Computed values

Formula; Theory; Remark; Calculated band gap Eg of the slab [eV]
amorphous SiO2/largely crystalline HfO2 with an oxide layer of 75% Ge and 25% Be; r²SCAN with HSE06's opening; a learned potential made the glass; 4.822
amorphous-SiO2/mostly crystalline HfO2 interface with an oxide layer of C and Ag in a 75:25 ratio; r²SCAN with HSE06's opening; a learned potential made the glass; 3.996
amorphous-SiO2/mostly crystalline HfO2 interface with an oxide layer of Gd and Ba in a 75:25 ratio; r²SCAN with HSE06's opening; "a learned potential made the glass; 4f levels left out"; 4.950
amorphous-SiO2/mostly crystalline HfO2 interface with an oxide layer of Ba and Eu in a 75:25 ratio; r²SCAN with HSE06's opening; "a learned potential made the glass; 4f levels left out"; 4.658
amorphous-SiO2/mostly crystalline HfO2 interface with an oxide layer of Sr and La in a 75:25 ratio; r²SCAN with HSE06's opening; a learned potential made the glass; 4.723
amorphous-SiO2/mostly crystalline HfO2 interface with an oxide layer of Al and Y in a 50:50 ratio; r²SCAN with HSE06's opening; a learned potential made the glass; 5.025
amorphous SiO2/largely crystalline HfO2 with an oxide layer of Ho, at 3.6×10¹⁴ cations/cm²; r²SCAN with HSE06's opening; "a learned potential made the glass; this method failed its lab check; 4f levels left out"; 5.038
SiO2(amorphous)/HfO2(largely crystalline) with a layer of PrO_x; r²SCAN with HSE06's opening; "a learned potential made the glass; 4f levels left out"; 4.913
amorphous-SiO2/mostly crystalline HfO2 interface with an oxide layer of Ge and Pa in a 75:25 ratio; r²SCAN with HSE06's opening; a learned potential made the glass; 4.361
amorphous-SiO2/mostly crystalline HfO2 interface with an oxide layer of Ac and Ce in a 75:25 ratio; r²SCAN with HSE06's opening; a learned potential made the glass; 3.040
amorphous-SiO2/mostly crystalline HfO2 interface with an oxide layer of B and Pm in a 75:25 ratio; r²SCAN with HSE06's opening; "a learned potential made the glass; 4f levels left out"; 5.045
amorphous-SiO2/mostly crystalline HfO2 interface with an oxide layer of Ta and Zr in a 75:25 ratio; r²SCAN with HSE06's opening; a learned potential made the glass; 4.829
amorphous-SiO2/mostly crystalline HfO2 interface with an oxide layer of Tb and Zr in a 50:50 ratio; r²SCAN with HSE06's opening; "a learned potential made the glass; 4f levels left out"; 5.087
a-SiO2/largely crystalline HfO2 with a layer of (La,Lu)Ox, La:Lu = 50:50, at 3.6×10¹⁴ cations/cm²; r²SCAN with HSE06's opening; "a learned potential made the glass; this method failed its lab check"; 5.015
amorphous-SiO2/mostly crystalline HfO2 interface with an oxide layer of Lu and Sn in a 75:25 ratio; r²SCAN with HSE06's opening; a learned potential made the glass; 4.013
amorphous-SiO2/mostly crystalline HfO2 interface with an oxide layer of Gd and In in a 75:25 ratio; r²SCAN with HSE06's opening; "a learned potential made the glass; 4f levels left out"; 4.587